First-principles data

optB88-vdW gives Hf2 O8 Si1 Ti1 (P2/m) a hole effective mass (harmonic mean over directions) of 1.858 m₀. GFN1-xTB (tight binding) gives TiW3S4Se4 (P3m1) a volume per atom of 17.8 Å³ per atom. DFT-PBEsol gives HgMgSe2 (Cmc21) (on the lattice of CdMgSe2) (remark: doubtful) a hole effective mass (harmonic mean over directions) of 0.528 m₀. AM05 gives Ag2 Ga1 Sb1 Te4 (Ama2) (remark: doubtful: it includes the strain energy of another functional's geometry) an energy per atom referenced to the Fmm2 atomic arrangement of 17.90 meV per atom. rev-vdW-DF2 gives Bi1 F1 S1 (P3m1) a formation energy of -1.34 eV atom⁻¹. GW (G0W0 from r²SCAN) predicts that Al1 Ga1 In1 Sb3 (Cm) (+3% uniaxial strain along [001]) has a calculated electronic band gap of 0.98 eV. DFT-r2SCAN predicts that O6 Os2 Sr1 (P63/mcm) has a C44 of 29.01 GPa, an isotropic Poisson ratio (VRH) of 0.360, a longitudinal sound velocity v_l (polycrystalline) of 4.469 km s⁻¹, a polycrystalline transverse sound velocity of 2.089 km s⁻¹ and a Debye temperature Θ_D from the average sound velocity of 289.6 K. DFT-r2SCAN predicts that Co3AlCu2 (Amm2) has a total magnetic moment per atom of 0.85 μB per atom. mBEEF predicts that Hf2 O8 Pb1 Zr1 (P-42m) has an average electron effective mass of 0.98 m₀. PET-MAD-S 1.6 (machine-learned potential) gives K2CaZrSe4 (P2/m) (remark: without LO-TO splitting) a highest Γ-point phonon frequency of 239 1/cm. HISS gives Pb1 Ta3 (I-42m) (-4.5% biaxial strain in the (110) plane) a N(E) within ~0.4 eV of E_F of 0.473 states/eV per atom, an energy relative to the unstrained structure of 63.89 meV per atom and a mean in-plane normal stress in the tension-positive convention of -8.640 GPa. r²SCAN0 predicts that Ag1 Au2 Fr1 K2 P2 (C2/m) has a calculated electronic band gap of 2.26 eV.